| Compound | Case | Theory | Smallest bonded Co–Co distance [Å] | Maximum bond distance r_max(Co–Co) [Å] |
|---|---|---|---|---|
| clean Co(0001) | surface Co atom (bonded to 12 Co; 1.9 Å below the surface's top heavy atom; one of 16 alike) | r²SCAN+rVV10 | 2.39 | 2.51 |